Computed values

When Li₆Br₅Cl (space group C2/m) is calculated with r2SCAN shifted to the HSE06 gap, the zero-frequency electronic refractive index is 1.80, the clamped-ion dielectric permittivity ε(∞) is 3.25, the n(589 nm) is 1.83, the optical anisotropy Δn in the long-wavelength limit is 0.000, the Δn(589 nm) is 0.000 and the Abbe no. is 39. When Ti₂CrCo (space group Fm3̄m) is calculated with r2SCAN meta-GGA, the density of states at the Fermi level is 1.01 per eV per atom. When K₅Ti₂F₁₂ (space group P1) is calculated with r2SCAN+U, the convex hull distance ΔE_hull is 38 meV atom⁻¹ and the ρ is 2.55 g cm⁻³. We ran r2SCAN meta-GGA on TaGa₂Al (space group I4̄m2) and found that its bulk elastic modulus is 146 GPa.